First-principles data

[HSE06] Al3In2P2Sb3 in Imm2 (remark: doubtful: it includes the strain energy of another functional's geometry): alloy formation enthalpy from the Imm2 parent compounds In5P2Sb3 and Al5P2Sb3 = -8.180 meV/atom